Computed values

Calculations on a (112) slab of tetragonal Pb15RhS32 [I4, no. 79] with DFT-r2SCAN yield a surface energy per unit area of 0.26 J m-2. With DFT-r2SCAN, we obtain for a (10-14) slab of rhombohedral IrCu2Zn [R3m, no. 160] a surface energy per unit area of 1.52 J m-2. Calculations on a (321) slab of tetragonal Th4ZrAgIn2 [I4/mcm, no. 140] with DFT-r2SCAN yield a surface energy per unit area of 1.20 J m-2. Calculations on a (001) slab of tetragonal Sr2CaSc2O6 [I4/mmm, no. 139] with DFT-r2SCAN yield a surface energy per unit area of 0.83 J m-2. With DFT-r2SCAN, we obtain for a (601) slab of monoclinic Ta2NbW5Os [C2/m, no. 12] a surface energy per unit area of 3.40 J m-2. With r2SCAN+D4, we obtain for the (0001) surface of 1T-TaSe2 [P-3m1] a surface energy per unit area of 0.16 J m-2. Calculations on a (118) slab of tetragonal CaPd4Al [I4/mmm, no. 139] with DFT-r2SCAN yield a surface energy per unit area of 1.33 J m-2. With r2SCAN+rVV10, we obtain for the (111) surface of Ca2RuH6 [Fm-3m] a surface energy per unit area of 0.73 J m-2. Calculations on a (010) slab of orthorhombic cesium strontium iodide [Cmcm, no. 63] with DFT-r2SCAN yield a surface energy per unit area of 0.20 J m-2. Calculations on the (10-14) surface of LaB3O6 [R-3c] with r2SCAN+rVV10 yield a surface energy per unit area of 0.35 J m-2. With DFT-r2SCAN, we obtain for a (11-20) slab of trigonal V2W [P-3m1, no. 164] a surface energy per unit area of 2.98 J m-2. With DFT-r2SCAN, we obtain for a (113) slab of orthorhombic OsGaAl [Fdd2, no. 43] (remark: may be polar) a surface energy per unit area of 2.05 J m-2. Calculations on the (1-11) surface of Ag23PbHgO4(PO4)7 [P1] with DFT-r2SCAN yield a surface energy per unit area of 0.49 J m-2. With r2SCAN+rVV10, we obtain for a (01-12) slab of rhombohedral LaYSe2F2 [R-3m, no. 166] a surface energy per unit area of 0.64 J m-2. With DFT-PBEsol, we obtain for the (001) surface of Hf2TiOs2Pd2 [I4/mmm] a surface energy per unit area of 1.83 J m-2. With r2SCAN+rVV10, we obtain for a (10-1) slab of monoclinic RuOsP4 [P2/m, no. 10] a surface energy per unit area of 2.37 J m-2.